{"compound": "TiZrInGa", "space_group": "P4mm", "method": "PBEsol", "formation enthalpy [eV per atom]": -0.4}
{"compound": "LaAu5", "space_group": "F-43m", "method": "r2SCAN+rVV10", "formation enthalpy [eV per atom]": -0.5}
{"compound": "AlRuAs", "space_group": "P4/nmm", "method": "PBEsol", "formation enthalpy [eV per atom]": -0.4}
{"compound": "RbBiSeTe", "space_group": "R3m", "method": "r2SCAN+rVV10", "formation enthalpy [eV per atom]": -0.8}
{"compound": "Zr2AlC", "space_group": "R-3m", "method": "r2SCAN", "formation enthalpy [eV per atom]": -0.8}
{"compound": "CoGa2Al6", "space_group": "P-62m", "method": "SCAN", "formation enthalpy [eV per atom]": -0.2}
{"compound": "ZrMo2CN2", "space_group": "I4mm", "method": "rMS-RPBEl", "remark": "doubtful: it includes the strain energy of another functional's geometry", "formation enthalpy [eV per atom]": -0.4}
{"compound": "BaAuH3", "space_group": "R3m", "method": "SG4", "formation enthalpy [eV per atom]": -0.3}
{"compound": "Pb2CdS3", "space_group": "P-3m1", "method": "r2SCAN", "formation enthalpy [eV per atom]": -0.7}
{"compound": "rhombohedral LaNiO3", "method": "r2SCAN", "formation enthalpy [eV per atom]": -2.5}
{"compound": "In4I2BrCl", "space_group": "Cm", "method": "HSE06", "remark": "doubtful: it includes the strain energy of another functional's geometry", "formation enthalpy [eV per atom]": -0.6}
{"compound": "ErMnCo4", "space_group": "F-43m", "method": "PET-OMat-S (machine-learned potential)", "formation enthalpy [eV per atom]": -0.1}